Simulation summary

## a-SiO2 with an OH site density of 4.1 sites/nm², reaction Mo(MeCp)(CO)2(NO) → Mo(MeCp)(CO)(NO)* + CO (Mo(MeCp)(CO)2(NO) = dicarbonyl(methylcyclopentadienyl)(nitrosyl)molybdenum), slab cell with a surface area of 1.45 nm²
optB88-vdW//r²SCAN+rVV10 results
remark: r2SCAN+rVV10 missed its lab check on barriers; a lower path may exist; one patch of a glass that a learned potential made; the slab has a lower form
activation energy from the adsorbed state: 2.08 eV
TS energy relative to separated reactants: 0.68 eV

## bare Ru(0001), reaction Hf(NMe2)4 → Hf(NMe2)3* + NMe2* (Hf(NMe2)4 = tetrakis(dimethylamido)hafnium) at a full inhibitor layer of 3-hexyne (bound by hexyne → C6H9* + ½ H2; 3.2 per nm²), 1.57 nm² cell, gas at 10 Pa
transition-state theory on optB88-vdW//r²SCAN+rVV10 results
remark: not checked against measurements; from a constrained structure, not a true saddle; the final products' energy is unknown; with estimated vibrations
log10 of the net rate per site in s⁻¹ at 150 °C, ignoring competing reactions: -37.2
log10 of the net rate per site in s⁻¹ at 250 °C, ignoring competing reactions: -31.3
log10 of the net rate per site in s⁻¹ at 350 °C, ignoring competing reactions: -27.4

## TiO2/GeO2 superlattice (rutile phase, (101) stacking), alternating 1 and 1 cation planes, relaxed to zero stress, space group P21/c, ideal rutile axes, single-domain response at constant strain and 0 K
LDA results
remark: the same calculation in r2SCAN+rVV10 missed its lab check; undoped rutile TiO2 comes out much too soft
out-of-plane ε_r between E = ±1 MV/cm: 46.5
field-induced out-of-plane polarization at 1 MV/cm: 4.03 μC/cm²
capacitive energy density with an electric field of 1 MV/cm across the layers: 1.99 J/cm³

## a-InGaZnO4 (cooling rate 270 K/ps), 24 Ga atoms, undefected host, quenched structure no. 7
r2SCAN results
remark: not checked against measurements; a learned potential made the glass
rms deviation of per-atom initial-state Ga 1s shifts from their mean: 0.24 eV
lowest initial-state Ga 1s core-level shift (CLS) with respect to the mean binding energy: -0.43 eV
maximum initial-state Ga 1s binding-energy shift relative to the mean over these atoms: 0.63 eV